First-principles data

CdZn$_2$S$_2$Te in Imm2, substitutional Cu on the Zn site (Cu$_\text{Zn}$), 25% Cu-doped by r²SCAN → length of lattice vector a 3.870 Å, length of lattice vector b 12.37 Å, c lattice constant 5.861 Å, mean distance between the dopant and its 4 nearest neighbours 2.370 Å, change in average atomic volume -2.778 %
Mg$_2$PdSn$_2$ in I4$_1$/amd by PET-OMAD-S (machine-learned potential) → elastic constant C$_{44}$ 23.62 GPa, isotropic Poisson ratio (VRH) 0.353, v$_L$ (polycrystal) 3.831 km/s, polycrystalline shear wave velocity 1.827 km/s, Debye temperature derived from elastic moduli 220.7 K
V$_7$Mo$_2$(100) surface in C2/m, 17.9-Å-thick slab by r2SCAN+D3(BJ)-ATM → density of states within about 0.2 eV of the Fermi energy 1.237 states/eV per atom
Sr$_2$Pd(101) surface in I4/mcm, 7.6-Å-thick slab by TASK → theoretical E$_{gap}$ 0.00 eV
SnSe in P21/m, sheet, 1 layer by PBEsol (remark: doubtful: the cells may differ in a second way, such as a distortion that only some of them made, so their differences needn't come from the stated change) → electron effective mass m* 0.10 m0
IrNiSe$_4$ in C2/m, two-dimensional crystal, 1L by rVV10 → density of states within about 0.2 eV of the Fermi energy 0.665 states/eV per atom
Pd$_3$Cu, slab cut parallel to the (0001) plane, around 9 angstroms thick, outermost copper swapped out for manganese by PBEsol (remark: doubtful) → density of states within about 0.2 eV of the Fermi energy 1.048 states/eV per atom
Al$_2$SiS in I-42d by HISS → theoretical E$_{gap}$ 2.03 eV
Ru$_2$PtNiAl$_4$ in P4/mmm by PET-OMat-S (machine-learned potential) → average volume per atom 13.5 Å^3/atom
Y$_4$BSe$_2$S in Cmmm by PET-OMat-S (machine-learned potential) → Voigt–Reuss–Hill shear modulus 49.33 GPa, VRH Young's modulus 121.7 GPa, formation energy referenced to the Cmmm phases of Y$_4$BSe$_3$ and Y$_4$BS$_3$ 45.01 meV per atom, isotropic Poisson ratio (VRH) 0.233, v$_L$ (polycrystal) 5.253 km/s, polycrystalline shear wave velocity 3.098 km/s
La$_3$Ni$_2$Ge$_2$(010) surface in Immm, 8.6-Å-thick slab by r²SCAN → surface energy per unit area 1.13 J/m2
Sr8AuN4 in R-3m, Ba-for-Sr substitution (Ba_Sr) (site 1 of 2), sublattice concentration 1/16 by r²SCAN → length of lattice vector a 7.731 Å, c lattice constant 21.70 Å, mean distance between the dopant and its 3 nearest neighbours 2.705 Å, change in average atomic volume 0.626 %
Ru$_2$NiCu$_5$(11-20) surface in P3m1, 3.9-Å-thick slab by PBEsol → vacuum work function 4.55 eV
marcasite-type osmium ditelluride(010) surface, 6.4-Å-thick slab by HSE06 → ionization energy 5.20 eV
rhombohedral barium bismuthate, substitutional Zr on the Ba site (Zr$_\text{Ba}$), 1 out of 8 by GAM → theoretical largest energy gap near the Fermi level 0.758 eV, theoretical energy of the lowest unoccupied state relative to the highest occupied state 0.000 eV
Cd$_8$SSe$_7$ in P3m1 by r²SCAN → theoretical largest energy gap near the Fermi level 1.108 eV, theoretical energy of the lowest unoccupied state relative to the highest occupied state 1.108 eV
RbIn$_4$I$_5$ in I4/m by HISS → electron effective mass m* 0.39 m0
La$_{11}$ZrZn$_{12}$Sn$_{12}$ in P-31m by r²SCAN → length of lattice vector a 7.895 Å, c lattice constant 17.16 Å
LiF$_2$H in P6$_3$/mmc, neutral Li vacancy (V$_\text{Li}$), 32-atom supercell, elemental reference states by PET-OMat-S+D3(BJ) (machine-learned potential) → energy of formation 6.69 eV
rubidium rhodizonate in C2/m, neutral interstitial C (C$_\text{i}$), supercell of 28 atoms by r²SCAN → reflectance R at λ = 589 nm 20.70 %, real refractive index (589 nm) 1.580, k at 589 nm 1.146, real refractive index (193 nm) 1.493, k at 193 nm 0.103
La2BiO2 in I4/mmm, N substituting for O, 1 in 10 by r²SCAN → energy of substitution 4.28 eV
Ti$_6$C$_2$N in P4$_2$/mnm by MS-PBEl → density of states within about 0.4 eV of the Fermi energy 0.564 states/eV per atom
Mn2As in F-43m, (110) surface, 3.9 Å film by PBEsol (remark: doubtful) → magnetization M 0.31 μB/atom
Y$_2$Pd$_3$AgAl$_4$ in C222, substitutional Pt on the Pd site (Pt$_\text{Pd}$) (4-fold site), 1 out of 9 by r2SCAN-L → density of states within about 0.4 eV of the Fermi energy 0.603 states/eV per atom